* monoclinic hafnium oxide, substitutional Pd on the Hf site (Pd$_\text{Hf}$), in its lowest form at each charge: DFT-HSE06 (remark: not checked against measurements) relaxation volume in charge state -1 with the Fermi level at the valence band maximum 2.9 Å^3, Ω$_{rel}$ for q = -1 with E$_{F}$ at the conduction-band minimum 2.8 Å^3
* HCOOH* → COOH* + H* on Mo(110) precovered with 10.7 O/nm², 1.12 nm² cell: harmonic transition-state theory on optB88-vdW//rev-vdW-DF2 (remark: the same calculation in rev-vdW-DF2 missed its lab check on clean surfaces' barriers; the layer has a lower arrangement that the search missed; the barrier may be far too high, as the path may not begin at the reactant's lowest pose; counts from the reactant's rearranged layer; the top may be too high, as its layer is in a higher form than the reactant's; any barrier to entering the layer is left out) log₁₀ of the reaction probability per gas-surface collision at 300 °C, without blocking by the layer -1.5
* adsorbate-free RuAl(110), etch step NF3(g) → F (on 1 Ru) + NF2 (on 1 Ru) (NF3 breaking its N-F bond), 1.00 nm² cell: r²SCAN+rVV10 (remark: not checked against measurements; no saddle was found; r2SCAN+rVV10's magnetism here may be an artefact) energy barrier from the start of the reaction path 0.00 eV
* amorphous mixed oxide of indium, gallium and zinc in the atomic proportions 2:1:1, O atom (neighbours Ga at 1.82 Å (which has 4 O), In at 2.23 Å (6 O), In at 2.24 Å (5 O), Zn at 2.44 Å (5 O)), defect-free, quenched sample 2, 1 eV broadening, energy scale calibrated to ZnO's measured peak: LAK with a full core hole on r²SCAN geometries (remark: such values missed their lab check; a learned potential made the glass) leading-edge position of the O K-edge XAS at σ$_{abs}$ = 0.25 Mb 531.58 eV, center of gravity of the O K-edge absorption from 528 to 548 eV 538.08 eV, photon energy of the 1st of 2 absorption maxima at the oxygen K edge 533.6 eV, hν at the 2nd of 2 O K-edge absorption maxima 539.6 eV
* amorphous mixed oxide of indium, gallium and zinc in the atomic proportions 1:2:1, O atom (bonded to 2 In and 1 Ga; 3.07 Å from the defect) at an O vacancy holding one H (charge -1; as H on metal; the missing O was bonded to 3 In and 1 Ga; nearest metals Ga at 2.3 Å, In at 2.3 Å, In at 2.4 Å, In at 2.5 Å and Zn at 3.1 Å): DFT-r2SCAN (remark: such values missed their lab check; a learned potential made the glass; it may ionize in a larger cell; metals trap two of the electrons, and in HSE06 such forms are almost never as stable as charge +1; includes a lasting rearrangement of the glass) ¹⁷O quadrupolar coupling constant C_Q 5.17 MHz, η (EFG) 0.39
* zinc-blende AlAs (F-43m), vacancy on As's site, charge +1, no free-carrier scattering, 1e20 defects/cm³: r²SCAN + T-matrix and Boltzmann transport (remark: this method missed its lab check on dopants that give free carriers; the defect's scattering is probably a little low; a lower structure may have been missed; this charge state may not be the stable one; rough, as an atom is too loosely held to be harmonic) defect contribution to the mean phonon scattering rate at 0.5 THz 0.37 ns⁻¹, defect contribution to the mean phonon scattering rate at 1 THz 15 ns⁻¹, defect contribution to the mean phonon scattering rate at 1.5 THz 410 ns⁻¹, defect contribution to the mean phonon scattering rate at 2 THz 55 ns⁻¹, defect contribution to the mean phonon scattering rate at 3 THz 72 ns⁻¹, defect contribution to the mean phonon scattering rate at 4 THz 97 ns⁻¹
* the gas-phase dissociative electron attachment e⁻ + In(SiCl3)Cl2 → In(SiCl3)Cl + Cl⁻: r²SCAN-D4//ωB97X-D3(BJ) (remark: not checked against measurements) thermochemical threshold E$_{th}$(0 K) 0.17 eV
* surface reaction SiCl$_{4}$* → SiCl$_{3}$* + Cl* on the Ni-terminated δ-Ni$_{2}$Si(100) surface (axes b < a < c): harmonic transition-state theory on rev-vdW-DF2 (remark: this method missed its lab check on barriers; the saddle is mainly another motion than the bond's breaking) log10 of the rate constant of the forward reaction in s⁻¹ at 200 °C 8.4, log10 of the rate constant of the forward reaction in s⁻¹ at 300 °C 9.1, log10 of the rate constant of the forward reaction in s⁻¹ at 400 °C 9.6, log10 of the reverse rate constant in s⁻¹ at 300 °C, per site at unit coverages -1.2, common logarithm of the reaction probability per molecule striking the surface from the gas at 300 °C -0.1